Calculated properties

Si hopping along Si⁰-Si²⁺-O at a Si(001)/SiO2 interface, model A (entry 23: Si-Si 2.35 Å, Si-O-Si 139°); r2SCAN (CP2K, on a learned potential's structure, mesh: 2); formation energy (reference: atom in c-Si): 4.85 eV